DFT results

Formula, Space group, Functional, Theoretical bandgap [eV]
C26H34I2N6Ni, "P-1, #2", hybrid DFT (HSE06), 3.56
HgScNpO6, P312, DFT (r2SCAN), 1.10
BSe, "P-3m1, #164", hybrid DFT (HSE06), 2.74
GaMo4Te8, "F-43m, #216", r²SCAN+rVV10, 0.24